Simulation summary

r2SCAN+rVV10 predicts that the band of the rock of CH3 bonded to O (6 modes per cell) at the reacting site after the step O-H* + Hf(OMe)4 → O-Hf(OMe)3* + MeOH on α-cristobalite SiO₂(101) with a single-silanol density of 4.9 nm⁻² (1.6 nm² cell) (remark: such values missed their lab check in r2SCAN+rVV10; the product may have lower forms) has a harmonic wavenumber of the band's lowest mode of 1174 cm-1 and a harmonic wavenumber of the band's highest mode of 1189 cm-1.

r2SCAN+rVV10//rev-vdW-DF2 gives an adsorbed N(CH₃)₂ layer on the Si-terminated (021) surface of C49-phase TiSi₂ (lattice constants a < c < b) (1.36 nm² cell) (remark: not checked against measurements) a mean formation energy per adsorbate (0.7 per nm², against CH4(g), NH3(g) and H2(g)) of 0.82 eV, a mean formation energy per adsorbate (1.5 per nm², against CH4(g), NH3(g) and H2(g)) of 0.85 eV, a mean formation energy per adsorbate (2.2 per nm², against CH4(g), NH3(g) and H2(g)) of 1.05 eV, a mean formation energy per adsorbate (2.9 per nm², against CH4(g), NH3(g) and H2(g)) of 1.16 eV, a mean formation energy per adsorbate (3.7 per nm², against CH4(g), NH3(g) and H2(g)) of 1.26 eV and a mean formation energy per adsorbate (4.4 per nm², against CH4(g), NH3(g) and H2(g)) of 1.35 eV.

hybrid DFT (HSE06) gives V_O in low-density a-InGaZnO₄ (4.75 g/cm³) (168-atom sample no. 8, Fermi level at the conduction band minimum, against ½O2) (remark: a learned potential made the glass; not checked against measurements; corrected for the glass's own relaxation; a lower path may be missing) a lowest formation energy plus long-range migration barrier (charge +2) of 4.23 eV.

transition-state theory on optB88-vdW//r2SCAN+rVV10 gives the reaction CoCp2 → Co(C5H5)* + C5H5* (CoCp2 = bis(cyclopentadienyl)cobalt) at a full inhibitor layer of bis(dimethylamino)dimethylsilane (bound by SiMe2(NMe2)2 → SiC6H17N2* + ½ H2; 0.7 per nm²) on clean Co(0001) (1.47 nm² cell, gas at 10 Pa) (remark: not checked against measurements; from a constrained structure, not a true saddle; the inhibitors move aside, over an unknown barrier; with estimated vibrations) a log10 of the net rate per site in s⁻¹, ignoring competing reactions (150 °C) of -2.6, a log10 of the net rate per site in s⁻¹, ignoring competing reactions (250 °C) of -1.8 and a log10 of the net rate per site in s⁻¹, ignoring competing reactions (350 °C) of -1.7.

binary-encounter-Bethe (BEB) theory on Hartree-Fock orbitals with an ωB97M-V threshold predicts that gaseous HfMeF (name: fluoro(methyl)hafnium) (remark: not checked against measurements; Hartree-Fock's electronic state may differ from DFT's; the spin-orbit correction may lower a closed shell slightly too much) has a total electron-impact ionization cross section at 8 eV of 0.335 Å², a total electron-impact ionization cross section at 10 eV of 1.17 Å², a total electron-impact ionization cross section at 12 eV of 1.92 Å², a total electron-impact ionization cross section at 15 eV of 2.96 Å², a total electron-impact ionization cross section at 20 eV of 4.79 Å² and a total electron-impact ionization cross section at 30 eV of 7.14 Å².

hybrid DFT (HSE06) gives Re on Si's site in diamond cubic Si [Fd-3m] (in its lowest form at each charge) (remark: a charge isn't stable at this strain) a transition level above the valence band top at -2% biaxial strain in the (001) plane in the most favourable orientation (+1/0) of -0.124 eV, a transition level above the valence band top at +2% biaxial strain in the (001) plane in the most favourable orientation (+1/0) of -0.140 eV, a transition level above the valence band top at -1% strain under uniaxial stress along [110] in the most favourable orientation (+1/0) of -0.060 eV and a transition level above the valence band top at +1% strain under uniaxial stress along [110] in the most favourable orientation (+1/0) of -0.010 eV.

DFT (r2SCAN) gives an O atom (bonded to 1 In and 2 Ga; 3.94 Å from the defect) at an O vacancy (charge 0; the missing O was bonded to 2 In, 1 Ga and 1 Zn; nearest metals In at 1.8 Å, In at 1.9 Å, Ga at 2.2 Å, Zn at 2.5 Å and Ga at 3.6 Å) in In-Ga-Zn oxide (amorphous, 1:3:2 metal atomic ratio) (remark: not checked against measurements; a learned potential made the glass; with the core hole its sign may differ) an initial-state O 1s binding-energy shift (relative to its element's mean in the defect-free film) of 0.47 eV and an initial-state O 1s binding-energy shift (relative to the same atom without the defect) of -0.15 eV.

HSE06 on r2SCAN geometries predicts that an O atom (bonded to 2 In and 2 Zn; 2.56 Å from the defect) at an O vacancy holding two H (charge +2; as one H on metal and a hydroxyl; the missing O was bonded to 1 In, 1 Ga and 2 Zn; nearest metals In at 1.8 Å, Zn at 2.0 Å, Zn at 2.2 Å, Ga at 2.4 Å and Zn at 3.6 Å) in In-Ga-Zn oxide (amorphous, 2:1:1 metal atomic ratio) (remark: such values missed their lab check; a learned potential made the glass) has a quadrupole coupling C_Q of ¹⁷O of 3.33 MHz.

hybrid DFT (HSE06) gives titanium at an interstitial site in ordered Sc₀.₁₂₅Al₀.₈₇₅N [#8] (an ordered alloy) (remark: a lower state may be missing; this method missed its lab check on levels) a zero phonon line (electron capture at charge +3) of 3.03 eV, a relaxation energy (electron capture at charge +3) of 0.80 eV, a mean phonon energy (electron capture at charge +3) of 82 meV, a lower bound on the Huang Rhys factor (electron capture at charge +3) of 9.7, a classical barrier to nonradiative capture (electron capture at charge +3) of 1.54 eV and an emission peak if radiative (electron capture at charge +3) of 2.23 eV.

PBE0-D3(BJ)//ωB97X-D3(BJ) gives the gas-phase dissociation CuCp(C2Me2) → Cu(C2Me2) + Cp (C2Me2: 2-butyne) (remark: not checked against measurements) a bond dissociation energy at 0 K of 3.46 eV.

harmonic transition-state theory on RPBE//rev-vdW-DF2 gives the reaction Al(CH3)3F* → Al(CH3)2F* + CH3* on Al-terminated Al3Ti(110) a log10 of the forward rate constant in s⁻¹ (200 °C) of 9.0, a log10 of the forward rate constant in s⁻¹ (300 °C) of 9.6, a log10 of the forward rate constant in s⁻¹ (400 °C) of 10.1 and a log10 of the backward rate constant in s⁻¹ (300 °C, per site at unit coverages) of 7.5.

PBE0-D3(BJ) on r2SCAN+rVV10 geometries predicts that the reaction Si-C + HBr → Si-Br + H-C of one molecule with one Si-C bond in amorphous SiBCN containing 8 atomic percent hydrogen (modeled as Si₂₈B₂₄N₅₄C₈H₁₀) (at one 1.77 Å bond picked for a low product, with the attacked Si bonded to 2 N and 1 C, and the leaving C to 1 B and 2 Si at angles of 110° and 117° to the bond) (remark: the same calculation in r2SCAN+rVV10 missed its lab check on reaction energies; the glass is a bond-switching model; other bonds change too; this glass's gap and easiest reactions may be those of defects; the molecule splits at another bond first; the attacked bond doesn't fully break) has a reaction energy (from the free gas and the empty glass, negative if favourable) of -2.86 eV.

ωB97M-V/SMD//B3LYP-D4 with no outer waters gives the ligand exchange [TaO(OH)₃(H₂O)₂] + C₂H₈O₇P₂ → [Ta(C₂H₆O₇P₂)(OH)₃(H₂O)] + 2 H₂O in water (ligand, in any protonation state: 1-hydroxyethane-1,1-diphosphonate) (remark: not checked against measurements, and ωB97M-V/SMD's mean absolute error on binding constants is 8.1 log units) a log10 of the equilibrium constant at 25 °C of 17.5 and a standard Gibbs energy of reaction at 25 °C of -99.7 kJ/mol.

r2SCAN+rVV10 predicts that the reaction Mo(PhEt)2 → C16H19Mo* + H* (by C-H scission; Mo(PhEt)2 = bis(ethylbenzene)molybdenum) at a full inhibitor layer of butanal (bound by butanal → C4H7O* + ½ H2; 5.9 per nm²) on clean Mo(110) (1.54 nm² cell) (remark: not checked against measurements; an unconfirmed saddle) has a transition-state energy (relative to the separated reactants) of 2.35 eV, an activation barrier (from the adsorbed state) of 3.02 eV and a shift of the transition-state energy by the inhibitor (inhibited less uninhibited surface, each at its best site) of 5.88 eV.

DFT (r2SCAN) gives a carbon substitutional on oxygen paired with a missing oxygen atom in alpha-aluminum(III) oxide [#167] (in its lowest form at each charge) (remark: the supercell may bias an open shell's anisotropy; not checked against measurements) a slope of the formation energy with tensile biaxial strain in the (001) plane (charge +1, Fermi level at the valence band top) of -173 meV/%, a slope of the formation energy with tensile strain under uniaxial stress along [100] (charge +1, Fermi level at the valence band top, minimum over orientations) of -97 meV/% and a slope of the formation energy with tensile strain under uniaxial stress along [100] (charge +1, Fermi level at the valence band top, maximum over orientations) of -29 meV/%.

DFT (r2SCAN) gives nickel monoaluminide [#221] (in compression along [111], other stresses relaxed) (remark: past the first instability in r2SCAN) a true compressive stress (at 24% compressive strain) of 234.6 GPa, a true compressive stress (at 26% compressive strain) of 276.8 GPa, a true compressive stress (at 28% compressive strain) of 324.7 GPa and a true compressive stress (at 30% compressive strain) of 382.5 GPa.